| Crystal | Case | Method | Remark | Result |
|---|---|---|---|---|
| freestanding (001)-oriented ZrO2 thin film 6 cation layers thick, cut from the ferroelectric orthorhombic Pca2_1 phase | polar direction c, O → 2 F exchanges at a density of 2 per 27 Å² per surface, face signs follow the as-cut polarization | r²SCAN on r²SCAN+rVV10 geometries | not checked against measurements; the film left that phase as it relaxed, and what it became depends on the search; rough, as the bare film leaves this phase | energy of the exchange reaction between the bare film and HF, evolving H2O, per O replaced by 2 F (negative if exothermic) -2.650 eV |
| freestanding (001)-oriented HfO2 thin film 8 cation layers thick, cut from the ferroelectric orthorhombic Pca2_1 phase | polar direction c, O → 2 F exchanges at a density of 2 per 26 Å² per surface, face signs follow the as-cut polarization | r²SCAN+rVV10 | not checked against measurements; the film left that phase as it relaxed, and what it became depends on the search; rough, as the bare film leaves this phase | energy of the exchange reaction between the bare film and HF, evolving H2O, per O replaced by 2 F (negative if exothermic) -2.679 eV |
| freestanding (111)-oriented Hf0.5Zr0.5O2 thin film 5 cation layers thick, cut from the ferroelectric orthorhombic Pca2_1 phase | polar along c, Hf and Zr ordered in alternate layers, after adsorption of 4 H2O on each face of the 45 Å² cell | PBEsol on r²SCAN+rVV10 geometries | the same calculation in r2SCAN+rVV10 missed its lab check; includes the effect of the field from its faces' net charge | reaction energy per H2O taken up by the bare film (negative if exothermic) -1.154 eV |